First-principles data

DFT (PBEsol) run on half-Heusler TiNiGe finished: D_calc = 6.81 g/cc, energy relative to competing phases = -91 meV/atom; vs experiment: TiNiGe (NiTiSi type, Pnma): density = 7.11 g/cm³ (293 K, X-ray density, X-ray diffraction)
r2SCAN meta-GGA run on MoIr (space group #51) finished: D_calc = 16.24 g/cc, energy relative to competing phases = 9 meV/atom, cohesive energy (E_coh) = 6.71 eV per atom, density of states at the Fermi level = 0.55 per eV per atom
r2SCAN meta-GGA run on V3Ni9Cu3Ga (space group #11) finished: D_calc = 8.76 g/cc, energy relative to competing phases = 30 meV/atom, cohesive energy (E_coh) = 4.58 eV per atom, density of states at the Fermi level = 0.52 per eV per atom
r2SCAN meta-GGA run on VW2C3 (space group #194) finished: D_calc = 12.71 g/cc, energy relative to competing phases = 75 meV/atom, cohesive energy (E_coh) = 7.49 eV per atom, density of states at the Fermi level = 0.30 per eV per atom
r2SCAN meta-GGA run on Mg3Pt4Au2Ga2Bi (space group I4/mmm) finished: D_calc = 12.89 g/cc, energy relative to competing phases = 62 meV/atom, cohesive energy (E_coh) = 4.16 eV per atom, density of states at the Fermi level = 0.27 per eV per atom
OFR2 run on RhPtSb2 (space group P-3m1) finished: D_calc = 11.43 g/cc, density of states at the Fermi level = 0.47 per eV per atom
vdW-DF3-opt2 run on paraguanajuatite (Bi2Se3) finished: D_calc = 7.54 g/cc, energy relative to competing phases = -67 meV/atom; vs experiment: density = 7.51 g/cm³ (tetradymite)
r2SCAN meta-GGA run on Ag24Si7BO32 (space group #146) finished: D_calc = 6.66 g/cc, energy relative to competing phases = 37 meV/atom, cohesive energy (E_coh) = 4.26 eV per atom, density of states at the Fermi level = 0.37 per eV per atom